## HfTa2CN2 (Immm)
DFT (r2SCAN) results
density: 14.35 g/cm³
mean distance to the nearest neighbour: 2.192 Å
lattice constant a: 3.172 Å
lattice constant b: 4.468 Å
lattice constant c: 9.476 Å
mean distance from the Ta site to its 6 nearest neighbours: 2.228 Å

## Ti6MoSn (#200)
DFT (r2SCAN) results
density: 6.041 g/cm³
mean distance to the nearest neighbour: 2.587 Å
lattice constant a: 5.167 Å
mean distance from the Ti site to its 14 nearest neighbours: 3.003 Å

## NbMo3Al4 (Pm)
DFT (r2SCAN) results
density: 6.528 g/cm³
mean distance to the nearest neighbour: 2.690 Å
lattice constant a: 5.046 Å
lattice constant b: 4.499 Å
lattice constant c: 5.513 Å
β of the conventional cell: 96.60 °

## Cd4AsPAt2 (#82)
hybrid DFT (HSE06) results
density: 5.858 g/cm³
mean distance to the nearest neighbour: 2.675 Å
lattice constant a: 6.565 Å
lattice constant c: 12.83 Å
mean distance from P to its 4 nearest neighbours: 2.489 Å
mean distance from As to its 4 nearest neighbours: 2.568 Å

## MoGe2 (#180)
DFT (r2SCAN) results
density: 8.881 g/cm³
mean distance to the nearest neighbour: 2.647 Å
lattice constant a: 4.806 Å
lattice constant c: 6.765 Å
mean distance from the Mo site to its 10 nearest neighbours: 2.724 Å
measured: MoGe2 (β, MoSi2 type, I4/mmm): density = 8.91 g/cm³ (calculated from X-ray cell)

## RbVI3 (P63/mmc)
hybrid DFT (HSE06) results
remark: not the ground state
density: 4.281 g/cm³
mean distance to the nearest neighbour: 3.105 Å
lattice constant a: 8.145 Å
lattice constant c: 6.983 Å
mean distance from the Rb site to its 12 nearest neighbours: 4.165 Å

## CdSb2 (#33)
hybrid DFT (HSE06) results
density: 5.472 g/cm³
mean distance to the nearest neighbour: 2.803 Å
lattice constant a: 11.22 Å
lattice constant b: 6.221 Å
lattice constant c: 6.189 Å
mean distance from Cd to its 4 nearest neighbours: 2.850 Å

## V5Pt3 (#115)
DFT (r2SCAN) results
density: 12.48 g/cm³
mean distance to the nearest neighbour: 2.455 Å
lattice constant a: 4.738 Å
lattice constant c: 4.978 Å
mean distance from the V site to its first shell of neighbours: 2.454 Å

## NiZnSi (#131)
DFT (r2SCAN) results
density: 6.112 g/cm³
mean distance to the nearest neighbour: 2.379 Å
lattice constant a: 3.975 Å
lattice constant c: 5.234 Å
mean distance from the Si site to its 10 nearest neighbours: 2.599 Å

## TaNb3Pt4 (Fmm2)
DFT (r2SCAN) results
density: 15.88 g/cm³
mean distance to the nearest neighbour: 2.786 Å
lattice constant a: 5.578 Å
lattice constant b: 9.256 Å
lattice constant c: 10.05 Å
mean distance from Nb to its 12 nearest neighbours: 2.844 Å

## MgMn2P2 (#164)
DFT (PBEsol) results
density: 4.514 g/cm³
mean distance to the nearest neighbour: 2.299 Å
lattice constant a: 3.682 Å
lattice constant c: 6.146 Å
mean distance from the Mg site to its 6 nearest neighbours: 2.720 Å

## Li2CuBi (#63)
DFT (r2SCAN) results
density: 5.962 g/cm³
mean distance to the nearest neighbour: 2.723 Å
lattice constant a: 8.328 Å
lattice constant b: 7.483 Å
lattice constant c: 5.121 Å
mean distance from the Li site to its 15 nearest neighbours: 3.253 Å

## CoAsS4 (C2/m)
r2SCAN+rVV10 results
density: 3.999 g/cm³
mean distance to the nearest neighbour: 2.268 Å
lattice constant a: 11.43 Å
lattice constant b: 3.346 Å
lattice constant c: 5.780 Å
β of the conventional cell: 100.1 °

## Sn4SSeTe2 (#6)
r2SCAN+rVV10 results
density: 5.941 g/cm³
mean distance to the nearest neighbour: 2.750 Å
lattice constant a: 4.740 Å
lattice constant b: 4.216 Å
lattice constant c: 11.76 Å
β of the conventional cell: 90.36 °

## LuAl2Ga2N5 (#160)
DFT (r2SCAN) results
density: 6.094 g/cm³
mean distance to the nearest neighbour: 1.940 Å
lattice constant a: 3.216 Å
lattice constant c: 40.01 Å
mean distance from the Lu site to its 4 nearest neighbours: 2.126 Å

## LaMn2AlGaSi (P4mm)
DFT (PBEsol) results
density: 6.000 g/cm³
mean distance to the nearest neighbour: 2.412 Å
lattice constant a: 4.190 Å
lattice constant c: 5.888 Å
mean distance from the Si site to its 4 nearest neighbours: 2.174 Å

## SrMg5Sb4 (#164)
DFT (r2SCAN) results
density: 4.087 g/cm³
mean distance to the nearest neighbour: 2.928 Å
lattice constant a: 4.646 Å
lattice constant c: 15.13 Å
mean distance from the Sb site to its first shell of neighbours: 2.940 Å

## Ca4SiGe (R-3m)
DFT (r2SCAN) results
density: 2.347 g/cm³
mean distance to the nearest neighbour: 3.105 Å
lattice constant a: 5.074 Å
lattice constant c: 24.85 Å
mean distance from the Ca site to its 4 nearest neighbours: 3.107 Å

## CsRbAu2H6 (#119)
DFT (r2SCAN) results
density: 5.825 g/cm³
mean distance to the nearest neighbour: 1.955 Å
lattice constant a: 6.287 Å
lattice constant c: 8.918 Å
mean distance from Cs to its 12 nearest neighbours: 3.200 Å
mean distance from Rb to its 12 nearest neighbours: 3.200 Å

## Zr3Mn3Co3SiGe2 (#44)
DFT (r2SCAN) results
density: 8.184 g/cm³
mean distance to the nearest neighbour: 2.567 Å
lattice constant a: 4.225 Å
lattice constant b: 12.67 Å
lattice constant c: 5.977 Å
mean distance from Ge to its 8 nearest neighbours: 2.602 Å

## HgO (#160)
DFT (r2SCAN) results
density: 10.37 g/cm³
mean distance to the nearest neighbour: 2.221 Å
lattice constant a: 3.793 Å
mean distance from the Hg site to its 4 nearest neighbours: 2.269 Å
measured: HgO (montroydite, orthorhombic, Pnma): density = 11.14 g/cm³

## Ca2Au3Ga (#25)
DFT (r2SCAN) results
density: 9.225 g/cm³
mean distance to the nearest neighbour: 2.776 Å
lattice constant a: 3.644 Å
lattice constant b: 4.571 Å
lattice constant c: 8.006 Å
mean distance from the Ca site to its 12 nearest neighbours: 3.224 Å

## Cs2LiAg3Cl4I2 (P1)
DFT (r2SCAN) results
density: 4.148 g/cm³
mean distance to the nearest neighbour: 2.703 Å
lattice constant a: 5.939 Å
lattice constant b: 7.759 Å
lattice constant c: 9.074 Å
mean distance from Li to its 2 nearest neighbours: 2.271 Å

## Sr2ScSbO6 (R-3)
DFT (r2SCAN) results
density: 5.578 g/cm³
mean distance to the nearest neighbour: 2.108 Å
lattice constant a: 5.708 Å
lattice constant c: 13.86 Å
mean distance from the Sb site to its 6 nearest neighbours: 1.980 Å
measured: Sr2ScSbO6 (tetragonal): density = 5.49 g/cm³